Q: What does HSE06 ΔSCF on r2SCAN geometries give for an O atom (neighbours Ga at 1.81 Å (which has 4 O), Ga at 1.85 Å (4 O), Zn at 1.99 Å (4 O)) in amorphous Ga-Zn mixed oxide with a molar Ga-to-Zn ratio of 5:1 (quenched structure 2, no defects) (remark: not checked against measurements; a learned potential made the glass)?
A: The core-electron binding energy shift ΔCEBE of O 1s from the O mean in the defect-free film is 0.17 eV.

Task: estimate the r2SCAN meta-GGA result for a Zn atom (bonded to 4 O; 3.24 Å from the defect) at an O vacancy (charge 0; the missing O was bonded to 2 In and 2 Zn; nearest metals In at 1.4 Å, Zn at 2.1 Å, In at 2.7 Å, Zn at 3.2 Å and Zn at 3.3 Å) in amorphous In-Zn mixed oxide with a molar In-to-Zn ratio of 1:3 (remark: such values missed their lab check; a learned potential made the glass; includes a lasting rearrangement of the glass).
Answer: ⁶⁷Zn C_Q 15.1 MHz and ηQ 0.43

Task: estimate the HSE06 on r2SCAN geometries result for a Ga atom (bonded to 4 O; 3.61 Å from the defect) at an O vacancy holding one H (charge +1; as H on metal; the missing O was bonded to 3 Ga; nearest metals Ga at 1.8 Å, Ga at 1.9 Å, Ga at 2.4 Å, Ga at 3.3 Å and Ga at 3.6 Å) in amorphous Ga2O3 (remark: such values missed their lab check; a learned potential made the glass).
Answer: nuclear quadrupole coupling constant C_Q of ⁷¹Ga -22.5 MHz

Task: estimate the RPBE at r2SCAN's lattice result for a vacancy of In next to interstitial H in zinc-blende InP (space group F-43m) (charge -2, C3v symmetry, local vibrational mode: the 3rd highest of 3, mostly of atoms other than the defect's H, in a phonon gap) (remark: its lab check passed, but had no case like this).
Answer: harmonic vibrational frequency (64-site supercell, single k-point) 200 cm-1

Q: What does r2SCAN meta-GGA give for a Zn atom (bonded to 4 O; 2.26 Å from the defect) at an O vacancy holding one H (charge +1; as H on metal; the missing O was bonded to 1 In and 4 Zn; nearest metals Zn at 1.8 Å, Zn at 2.2 Å, In at 2.2 Å, Zn at 2.6 Å and Zn at 2.7 Å) in amorphous In-Zn mixed oxide with a molar In-to-Zn ratio of 1:5 (remark: such values missed their lab check; a learned potential made the glass; the sign means little, as η is near 1)?
A: The ⁶⁷Zn C_Q is 9.0 MHz and the ηQ is 0.97.

Q: What does optB88-vdW//rev-vdW-DF2 give for the reaction CCHO* → HCO* + C* on Ir(111) (remark: the same calculation in rev-vdW-DF2 missed its lab check)?
A: The activation energy from the adsorbed reactant is 0.74 eV.

Task: estimate the r2SCAN meta-GGA result for Si_As-S_As in gallium arsenide (GaAs) (charge 0, Cs symmetry, atom: the defect's S, with 4 Ga as neighbours).
Answer: largest principal self-force constant with all other atoms frozen 7.02 eV/Å², intermediate principal value of the onsite force-constant tensor Φii (all other atoms clamped) 6.60 eV/Å² and self-force constant along the softest principal axis with the rest of the lattice frozen 5.92 eV/Å²

Task: estimate the DD-PBE0 on HSE06 geometries result for Mn_Si in 4H-silicon carbide (4H polytype, charge -2, spin 5/2, on the hexagonal site of Si, about C3v symmetry, nucleus: C with 4 Si at 1.88 to 1.90 Å, 3.61 Å from the atom with the most spin, mean of 3 alike).
Answer: carbon-13 contact hyperfine coupling 0.44 MHz, dipolar ¹³C hyperfine coupling constant T (A∥ = a_iso + 2T) 0.37 MHz and local spin population from Voronoi analysis 0.006 electrons

Task: estimate the rev-vdW-DF2 result for an ordered monolayer of the thiol C4H10S (R-SH → RS* + ½ H2, R = butyl) on clean Au(111) (coverage 3.92 molecules nm⁻², 2 per surface cell) (remark: without the metal adatoms that real thiolates bind; without the herringbone reconstruction).
Answer: number of gauche torsions along the tails, Ng 0 per cell, average number of bonds formed with the substrate 2 per molecule and mean molecule–substrate sulfur–gold bond distance 2.48 Å

Task: estimate the r2SCAN meta-GGA result for O interstitial in low-density amorphous InGaZnO4 (5.24 g/cm³) (at a site where it rests at charge 0 as a peroxide ion, with O bonded to Ga at 1.93 Å, Zn at 2.25 Å, In at 2.48 Å, and O bonded to Zn at 2.11 Å, In at 2.15 Å, Zn at 2.38 Å) (remark: a learned potential made the glass; not checked against measurements, and a related check on crystals missed; the RPA puts such levels lower in energy; one site in one model).
Answer: transition level ε(2−/0) measured down from the CBM 0.95 eV

Q: What does scalar-relativistic r2SCAN give for the Ag–Re pair (neutral atoms, isolated) (energetically most favorable electronic state identified)?
A: The ΔE from the lowest to the next-lowest electronic configuration found at R = 0.45 Å is 0.28 eV, the ΔE from the lowest to the next-lowest electronic configuration found at R = 0.5 Å is 0.22 eV, the ΔE from the lowest to the next-lowest electronic configuration found at R = 0.6 Å is 0.70 eV, the ΔE from the lowest to the next-lowest electronic configuration found at R = 0.7 Å is 0.28 eV, the ΔE from the lowest to the next-lowest electronic configuration found at R = 0.8 Å is 0.59 eV and the ΔE from the lowest to the next-lowest electronic configuration found at R = 0.9 Å is 0.57 eV.

Task: estimate the RPBE on r2SCAN geometries result for vacancy-mediated ruthenium diffusion in nickel monosilicide (NiSi) (space group Pnma, No. 62) (at a Ni lattice site with a paired Ni vacancy, cell axes ordered b < a < c, rich limits bounded by the pure elements or by spontaneously forming vacancies, no competing compounds included) (remark: the same calculation in r2SCAN missed its lab check; diffusion in real samples may be far faster).
Answer: activation energy for diffusion including vacancy formation in the nickel-rich limit 4.49 eV and activation energy for diffusion including vacancy formation in the silicon-rich limit 3.56 eV